DFT results

Task: estimate the r2SCAN result for Cu3Ni8 (C2/m).
Answer: magnetic moment 0.43 μB per atom

Task: estimate the HISS result for a Cu4NiPtCo2(11-20) slab (P3m1) (6.4-Å-thick slab).
Answer: magnetic moment 0.67 μB per atom

Q: What does HSE06 give for a Ga3ZnCo4(10-10) slab (R-3m) (3.5-Å-thick slab)?
A: The magnetic moment is 0.79 μB per atom.

Task: estimate the r2SCAN result for Ni4Pt3Co (C2).
Answer: magnetic moment 0.82 μB per atom

Task: estimate the HSE06 result for an Al4Ni2Co3Ru3(100) slab (P2/m) (12.1-Å-thick slab).
Answer: magnetic moment 0.53 μB per atom

Q: What does LDA give for AuURbTe3 (Cmcm)?
A: The magnetic moment is 0.33 μB per atom.

Q: What does PBEsol give for ordered Ni3In0.5Al0.5 (P4/mmm)?
A: The magnetic moment is 0.16 μB per atom.

Q: What does r2SCAN give for a sheet of MnPdTe2 (R3m) (1 layer)?
A: The magnetic moment is 0.97 μB per atom.